First-principles data

HSE06 on r²SCAN geometries predicts that an O atom (bonded to 1 Ga and 3 Zn; 2.72 Å from the defect) at an O vacancy holding one H (charge -1; as H on metal; the missing O was bonded to 2 Ga and 1 Zn; nearest metals Ga at 1.7 Å, Zn at 1.8 Å, Ga at 2.5 Å, Zn at 3.1 Å and Zn at 3.3 Å) in a-GaZnO (Ga:Zn = 1:5) (remark: such values missed their lab check; a learned potential made the glass; metals trap two of the electrons, and in HSE06 such forms are almost never as stable as charge +1; the sign means little, as η is near 1) has a quadrupole coupling C_Q of ¹⁷O of -2.43 MHz.
r²SCAN+rVV10//rev-vdW-DF2 predicts that SiI<sub>3</sub>N(CH<sub>3</sub>)<sub>2</sub>* → SiI<sub>2</sub>N(CH<sub>3</sub>)<sub>2</sub>* + I* on the Si-terminated C54-TiSi<sub>2</sub>(111) surface (remark: the same calculation in rev-vdW-DF2 missed its lab check) has an activation barrier from the adsorbed reactant of 0.39 eV and an energy of the transition state relative to the gas-phase reactant of -0.51 eV.
r²SCAN+rVV10 predicts that α-PbO2-type TiO2 with 2 V for Ti and 2 N for O in 8 formula units (lowest arrangement found, stress-free, space group P21) (remark: not checked against measurements; the α-PbO2-type cell's phonons weren't tested) has a shortest lattice constant of 4.508 Å, a middle lattice constant of 4.854 Å, a longest lattice constant of 5.522 Å, a volume per formula unit of 30.20 Å³ and a largest displacement from an ideal site of 0.13 Å.
scalar-relativistic r²SCAN predicts that a pair of neutral H and Te atoms in vacuum (lowest electronic state found, spin-unrestricted) has an expectation value of S² (0.6 Å apart) of 0.76, an expectation value of S² (0.7 Å apart) of 0.76, an expectation value of S² (0.8 Å apart) of 0.76, an expectation value of S² (0.9 Å apart) of 0.76, an expectation value of S² (1 Å apart) of 0.76 and an expectation value of S² (1.1 Å apart) of 0.76.
ωB97M-V/C-PCM//B3LYP-D4 predicts that Si–Si oxidation in Si(OH)F<sub>2</sub>–SiH<sub>3</sub> (Si cluster model) by CH3COOOH(aq) (3 further explicit waters, etchant at 1 mol/L, multistep oxidation) (remark: this method missed its lab check; the change with temperature is unreliable) has a log10 of the Eyring rate per bond in s⁻¹ (80 °C, 1 mol/L of etchant) of 1.2.
B2GP-PLYP-D3(BJ)//ωB97X-D3(BJ) gives the gas-phase dissociation Me2NNH2 → (CH3)2NNH + H (parent molecule: 1,1-dimethylhydrazine) (remark: not checked against measurements) a bond dissociation energy at 0 K of 3.30 eV.
ωB97M(2)//PBE0-D3(BJ) gives the gas-phase reaction Te(NEt2)2 + NH3 → Te(NH2)(NEt2) + HNEt2 (remark: not checked against measurements) a reaction enthalpy at 298 K of 9.1 kJ/mol.
optB88-vdW//rev-vdW-DF2 predicts that the reaction SiCl2OH* → SiClOH* + Cl* on Si-terminated tetragonal MoSi2(112) (remark: the same calculation in rev-vdW-DF2 missed its lab check; the saddle has no imaginary mode on a rigid slab) has an activation barrier from the adsorbed reactant of 0.17 eV.
DD-r²SCAN predicts that an Ir interstitial defect (Ir<sub>i</sub>) in GaN (net spin 0 μB at charge +1 and 1 μB at charge 0) has a mass-weighted displacement ΔQ between the charge states (+1/0) of 7.77 amu^½ Å and a largest displacement of an atom between the charge states (+1/0) of 0.49 Å.
HISS + transition-state theory with r²SCAN prefactors predicts that oxygen vacancy in amorphous In–Zn–O (In:Zn = 1:1) (162-atom sample no. 3) (remark: a learned potential made the glass; not checked against measurements; the highest saddle's energy is only estimated) has an activation energy of the defect's diffusivity (charge +2, 100 to 400 °C) of 1.23 eV and a log10 of the diffusivity's Arrhenius prefactor in cm²/s (charge +2, 100 to 400 °C) of -2.0.
r²SCAN on HSE06 geometries predicts that a C atom occupying a N lattice site (CN) in AlN (charge +1, spin 1, about C1 symmetry, nucleus: N with 4 Al at 1.87 to 1.90 Å, 3.05 Å from the atom with the most spin) (remark: in a test radical the isotropic part was over 25% off the all-electron value) has an isotropic ¹⁴N hyperfine coupling a of 2.74 MHz and an axial ¹⁴N hyperfine coupling b (A∥ = a + 2b) of 1.85 MHz.
r²SCAN+rVV10 on rescaled rev-vdW-DF2 geometries gives interstitial C in the Ir(100) subsurface (1.7 C atoms/nm², most stable site up to 2.15 Å deep) (remark: the same calculation in rev-vdW-DF2 missed its lab check on pure metals; the real surface reconstructs, unlike this one) an absorption energy (C taken from gaseous CH4 minus 2 H2, negative if exothermic) of 3.67 eV and an energy relative to C on the surface of 2.72 eV.
HSE06+D3(BJ)//r²SCAN+rVV10 predicts that a 6-atom Fe cluster on monolayer MoS2 (lowest form found, unreacted with the surface) (remark: the same calculation in r2SCAN+rVV10 missed its lab check; rests on an intact structure that is metastable against reacting with the surface; the program warned about an electronic state; its magnetic state differs between methods; the flat form isn't level) has an energy to split into adsorbed clusters of 4 and 2 atoms of 2.25 eV.
rev-vdW-DF2 gives intralayer Fe interstitial in free-standing monolayer 1T-SnS<sub>2</sub> (remark: the same atoms are lower as another defect; not checked against measurements) a formation energy when neutral (from bcc Fe) of 1.29 eV.
r²SCAN+rVV10 predicts that (Mg, Ta)-codoped w-AlN with Mg on 33.3% and Ta on 16.7% of cation sites (stress-free, one quasi-random Al24Mg16Ta8N48 cell, uniform polarization reversal through the layered hexagonal structure) has a volume per cation site (at the transition state) of 22.43 Å³, a c/a ratio (at the transition state) of 1.363 and a calculated band gap (at the transition state) of 1.86 eV.
HSE06 ΔSCF on r²SCAN+rVV10 geometries gives an N atom (in C8H26N4Zr; bonded to 2 C and Zr; one of 2 alike) of reacted Zr(NMe2)4 (turned into C8H26N4Zr (with H2 from the slab, on O)) on α-cristobalite SiO<sub>2</sub>(101) surface with 4.9 single silanol groups per nm² (coverage 0.61 per nm²) (remark: not checked against measurements; other products may be lower) a core-level N 1s binding-energy shift (relative to N bonded to 2 C and Zr in gaseous Zr(NMe2)4) of 0.60 eV.
r²SCAN ΔSCF on r²SCAN+rVV10 geometries predicts that a surface O atom (bonded to Zn, and to Si of the adsorbate; 0.1 Å above the adsorbate-free surface's top heavy atom) beside the adsorbed product of the step O-H* + SiMe3(NMe2) → O-SiMe3* + HNMe2 on ZnO(0001) (wurtzite, hydroxylated, 5.6 bridging OH/nm²) (coverage 0.92 per nm²) (remark: its lab check passed, but had no case like this; the slab has an unscreened polarization field; the product may have lower forms) has a final-state (screening) part of the O 1s shift (relative to the substrate's own line) of 0.53 eV.
r²SCAN+rVV10//rev-vdW-DF2 gives D023 HfAl<sub>3</sub> in No. 139 (remark: not checked against measurements) a harmonic free energy of formation at 200 °C of -0.414 eV/atom, a harmonic free energy of formation at 300 °C of -0.408 eV/atom and a harmonic free energy of formation at 400 °C of -0.403 eV/atom.
r²SCAN gives an O atom (bonded to 1 In and 3 Zn; 2.84 Å from the defect) at an O vacancy holding two H (charge +2; as one H on metal and a hydroxyl; the missing O was bonded to 2 In and 2 Zn; nearest metals In at 2.0 Å, Zn at 2.1 Å, In at 2.7 Å, Zn at 3.3 Å and Zn at 3.4 Å) in a-InZnO (In:Zn = 2:1) (remark: not checked against measurements; a learned potential made the glass; without the cell's charged background, about 0.2 eV higher per unit of positive charge; with the core hole its sign may differ) an initial-state O 1s binding-energy shift (relative to its element's mean in the defect-free film) of -0.30 eV and an initial-state O 1s binding-energy shift (relative to the same atom without the defect) of -0.32 eV.
DD-RSH-CAM predicts that a S atom occupying an O lattice site (SO) in LiNbO3-type LiTaO<sub>3</sub> has a distance from the S atom to its nearest neighbour, O (charge +4) of 1.58 Å, a displacement of the S atom from the lattice site (charge +4) of 1.47 Å, a distance from the S atom to its nearest neighbour, O (charge +2) of 1.66 Å, a displacement of the S atom from the lattice site (charge +2) of 0.77 Å, a distance from the S atom to its nearest neighbour, Li (charge 0) of 2.20 Å and a displacement of the S atom from the lattice site (charge 0) of 0.40 Å.
HSE06 (relaxed in HSE06) predicts that V_O in a-In-Ga-Zn-O (In:Ga:Zn = 4:1:1) (remark: a learned potential made the glass; not checked against measurements; the RPA puts such levels lower in energy; leaves out sites that trap nothing; some of its traps are shallow in r2SCAN, and may ionise in a larger cell) has a standard deviation over sites of the transition level (+2/0) of 0.32 eV, a standard deviation over sites of the transition level (+2/0, after any downhill hop at each charge) of 0.31 eV and a standard deviation over sites of the transition level (+2/0, with both charges kept at one site) of 0.30 eV.
HSE06 on r²SCAN+rVV10 geometries predicts that P21/c HfO<sub>2</sub> with 9.38% of the cations replaced by Pb, charge-balanced by O vacancies at 4.69% site concentration (stress-free, one quasi-random Hf29Pb3O61 cell) (remark: not checked against measurements) has an energy relative to the polar Pca21 phase of -21.0 meV per formula unit.
HSE06 on r²SCAN geometries predicts that an O atom (bonded to 3 In and 2 Zn; to 2 In and 2 Zn without the defect; 3.72 Å from the defect) at an O vacancy holding one H (charge -1; as H on metal; the missing O was bonded to 3 In and 1 Zn; nearest metals In at 1.7 Å, Zn at 2.0 Å, Zn at 2.2 Å, Zn at 2.7 Å and Zn at 3.0 Å) in a-InZnO (In:Zn = 1:3) (remark: such values missed their lab check; a learned potential made the glass; it may ionize in a larger cell; metals trap two of the electrons, and in HSE06 such forms are almost never as stable as charge +1) has a quadrupole coupling C_Q of ¹⁷O of -1.44 MHz.
rev-vdW-DF2 gives BN(ads) on IrAl(110) with Al/Ir termination a net Bader charge on the adsorbate of -1.14 e, a work function change on adsorption (one adsorbate per 1.02 nm²) of 0.02 eV and a highest harmonic wavenumber of the adsorbate of 1424 cm-1.